Calculated properties

α-cristobalite SiO2(101) with 4.9 single silanols per nm², band of the rock of CH2 bonded to two C (the higher in wavenumber of 2 such; one mode per cell) at the reacting site after the step Ru(chd)(CO)3 → Ru(chd)(CO)2* + CO (chd = 1,3-cyclohexadiene), 1.6 nm² cell / r2SCAN+rVV10 (remark: such values missed their lab check in r2SCAN+rVV10; the product may have lower forms) / harmonic wavenumber 1043 cm-1